First-principles data

Crystal; Symmetry; Theory; Result
trigonal CaPb₂S₃; P3̄m1, no. 164; WC; lowest optical phonon at the zone centre (negative if imaginary) 52.90 cm⁻¹
tetragonal yttrium niobate (YNbO₄); I4₁/amd, no. 141; PBEsol; "lowest optical phonon at the zone centre (negative if imaginary) 84.75 cm⁻¹; mean electronic relative permittivity 4.087; long-wavelength refractive index (mean over directions) 2.022; birefringence (extraordinary less ordinary index) 0.162"